[LAK on r2SCAN geometries] amorphous In-Zn-O with In:Zn = 1:5, O atom (bonded to 4 Zn; 3.70 Å from the defect) at an O vacancy (charge 0; the missing O was bonded to 1 In and 3 Zn; nearest metals Zn at 1.5 Å, Zn at 2.0 Å, Zn at 2.4 Å, In at 2.5 Å and Zn at 3.1 Å) (remark: such values missed their lab check; a learned potential made the glass): electric quadrupole coupling constant C_Q of the O-17 nucleus = -2.55 MHz